* SrBi (Cmcm, No. 63): r²SCAN volume per atom 37.3 Å^3/atom